DFT results

crystal & symmetry & system & method & remark & net magnetic moment μ [Bohr magnetons per atom] \\
\hline
Ca4MgCo3S8 & Fmm2 & - & DFT (r2SCAN) & - & 0.44 \\
Cs2MnSnTe4 & Fddd & - & DFT (PBEsol) & - & 0.62 \\
Co2PdNi & P-6m2 & - & vdW-DF2 & - & 1.11 \\
Pb2HfRuO6 & I4/m & (100) surface, 11.3 Å film & DFT (PBEsol) & - & 0.20 \\
Mn2Co8AlIn5 & P2/m & - & hybrid DFT (HSE06) & - & 1.26 \\
MnGe4Se5 & - & thin (100)-oriented layer, about 9 Å thick & SOGGA & - & 0.50 \\
ZrIr2Si & - & (001) film, about 10 Å thick (on the ordered crystal's own axes), with Co for the outermost Ir & DFT (PBEsol) & - & 0.14 \\
eta-manganese(II) nitride & - & (101) surface plane, 10.9 Å film & hybrid DFT (HSE06) & not the ground state & 2.40 \\